monoclinic Al$_5$In in C2/m, No. 12; MACE-MPA-0 (machine-learned potential); volume: 18.1 Å³/atom
PtNi3, (111) film, about 8 Å thick; DFT-PBE; calculated band gap: 0.00 eV
TiCrFe2S4 in P2/m; LAK (remark: doubtful); density of states within about 0.4 eV of the Fermi level: 0.481 states/eV per atom; largest spin moment on one atom: 3.201 μB
orthorhombic ordered Ta$_{0.5}$Nb$_{0.5}$P in Imm2, No. 44; DFT (LDA) (remark: doubtful: it includes the strain energy of another functional's geometry); formation energy: -1.07 eV/atom